DFT results

formula & symmetry & case & method & remark & result \\
\hline
Ge-I & - & substitutional H impurity (HGe), net charge -3, off-centre H in the optimised geometry, akin to an interstitial with an adjacent vacancy & DFT (r2SCAN) & rough, as its electronic state depends on the k-points; rough, as an atom is too loosely held to be harmonic; sensitive to a small gap between the defect's levels & on-site spring constant k$_{min}$ of hydrogen in the most compliant direction 0.5 eV/Å²; on-site IFC of H (intermediate axis) 0.5 eV/Å²; on-site spring constant k$_{max}$ of hydrogen in the direction of greatest stiffness 14.2 eV/Å² \\
zinc-blende GaAs & #216 & H at an interstitial site ($\mathrm{H_{i}}$), q = +1 & DFT (r2SCAN) & rough, as an atom is too loosely held to be harmonic & on-site spring constant k$_{min}$ of hydrogen in the most compliant direction 0.5 eV/Å²; on-site IFC of H (intermediate axis) 0.5 eV/Å²; on-site spring constant k$_{max}$ of hydrogen in the direction of greatest stiffness 16.2 eV/Å² \\
wurtzite AlN & P63mc & H on N's site, neutral, H relaxed off the site, like an interstitial beside a vacancy & DFT (r2SCAN) & - & on-site spring constant k$_{min}$ of hydrogen in the most compliant direction 3.8 eV/Å²; on-site IFC of H (intermediate axis) 4.4 eV/Å²; on-site spring constant k$_{max}$ of hydrogen in the direction of greatest stiffness 17.9 eV/Å² \\
c-BN & - & H-on-N substitution (HN), net charge -2, off-centre H in the optimised geometry, akin to an interstitial with an adjacent vacancy & DFT (PBEsol) & from a small supercell, whose images affect the defect strongly; rough, as a distortion around the defect is nearly unstable & on-site spring constant k$_{min}$ of hydrogen in the most compliant direction 3.0 eV/Å²; on-site IFC of H (intermediate axis) 5.9 eV/Å²; on-site spring constant k$_{max}$ of hydrogen in the direction of greatest stiffness 26.2 eV/Å² \\
C & #227 & substitutional H impurity (HC), defect charge +1, H relaxes away from the ideal site & DFT (r2SCAN) & - & on-site spring constant k$_{min}$ of hydrogen in the most compliant direction 6.4 eV/Å²; on-site IFC of H (intermediate axis) 6.4 eV/Å²; on-site spring constant k$_{max}$ of hydrogen in the direction of greatest stiffness 40.1 eV/Å² \\
MgO & Fm-3m & H on O's site, charge +1 & DFT (PBEsol) & - & H self-force constant (same in all directions) 3.3 eV/Å² \\
rutile SnO2 & P42/mnm & interstitial H, charge +1 & hybrid DFT (HSE06) & - & on-site spring constant k$_{min}$ of hydrogen in the most compliant direction 2.5 eV/Å²; on-site IFC of H (intermediate axis) 4.9 eV/Å²; on-site spring constant k$_{max}$ of hydrogen in the direction of greatest stiffness 42.1 eV/Å² \\